{"formula": "Cl-covered Pt(110) at a coverage of 18.4 Cl atoms/nm², starting from the clean surface", "case": "removal of one surface atom as Pt(g), surface area of 0.87 nm² per cell", "xc": "RPBE//r²SCAN+rVV10", "remark": "not checked against measurements; a rebuilt layer, which a real surface needn't reach; an upper bound", "minimum removal energy over the sites sampled, any ligands coming from the surface [eV]": 4.77}
{"formula": "bare buckled-dimer Si(100), p(2×2) cell, following chlorine adsorption to 5.1 × 10¹⁴ cm⁻²", "case": "removal of one surface atom as SiCl2(g), surface area of 1.18 nm² per cell", "xc": "rev-vdW-DF2//r²SCAN+rVV10", "remark": "not checked against measurements; an upper bound", "minimum removal energy over the sites sampled, any ligands coming from the surface [eV]": 4.73}
{"formula": "Br-covered Al(110) at a coverage of 17.8 Br atoms/nm², starting from the clean surface", "case": "removal of one surface atom as AlBr(g), surface area of 0.90 nm² per cell", "xc": "r²SCAN+rVV10", "remark": "not checked against measurements; a rebuilt layer, which a real surface needn't reach; an upper bound", "minimum removal energy over the sites sampled, any ligands coming from the surface [eV]": 0.72}
{"formula": "initially adsorbate-free β-Ga2O3(010) surface in a rearranged configuration, carrying adsorbed H at 7.3/nm²", "case": "removal of one surface atom as H2O(g), surface area of 1.37 nm² per cell", "xc": "r²SCAN+rVV10", "remark": "not checked against measurements; a rebuilt layer, which a real surface needn't reach; an upper bound", "minimum removal energy over the sites sampled, any ligands coming from the surface [eV]": 2.20}
{"formula": "F-covered Cu(111) at a coverage of 27.3 F atoms/nm², starting from the clean surface", "case": "removal of one surface atom as CuF2(g), surface area of 0.66 nm² per cell", "xc": "RPBE//r²SCAN+rVV10", "remark": "not checked against measurements; a rebuilt layer, which a real surface needn't reach; an upper bound", "minimum removal energy over the sites sampled, any ligands coming from the surface [eV]": 1.65}
{"formula": "hydroxylated bixbyite Y2O3(111) (3.1 bridging OH/nm²) after adsorption of 3.1 HF/nm²", "case": "removal of one surface atom as H2O(g), surface area of 1.94 nm² per cell", "xc": "RPBE//r²SCAN+rVV10", "remark": "not checked against measurements; a rebuilt layer, which a real surface needn't reach; an upper bound", "minimum removal energy over the sites sampled, any ligands coming from the surface [eV]": 0.71}
{"formula": "monolayer MoS2, after adsorbing 5.7 O per nm²", "case": "removal of one surface atom as SO2(g), 1.40 nm² cell", "xc": "HSE06//r²SCAN+rVV10", "remark": "not checked against measurements; a rebuilt layer, which a real surface needn't reach; an upper bound", "minimum removal energy over the sites sampled, any ligands coming from the surface [eV]": 1.12}
{"formula": "initially bare Ni(111), after adsorbing 9.6 Cl per nm²", "case": "removal of one surface atom as NiCl2(g), 0.62 nm² cell", "xc": "rev-vdW-DF2//r²SCAN+rVV10", "remark": "not checked against measurements; an upper bound; its electronic state is in doubt", "minimum removal energy over the sites sampled, any ligands coming from the surface [eV]": 1.44}